Task: estimate the HSE06 on r2SCAN geometries result for an O atom (bonded to 1 In, 2 Ga and 1 Zn; to 1 In, 1 Ga and 1 Zn without the defect; 2.29 Å from the defect) at interstitial H (charge -1; as a hydroxyl; nearest metals Ga at 2.4 Å, Zn at 2.5 Å, Ga at 2.7 Å, In at 2.9 Å and Zn at 3.0 Å) in amorphous InGaZnO4 of low density (5.53 g/cm³) (remark: such values missed their lab check; a learned potential made the glass; metals trap two of the electrons, and in HSE06 such forms are almost never as stable as charge +1; includes a lasting rearrangement of the glass).
Answer: C_Q(¹⁷O) -4.43 MHz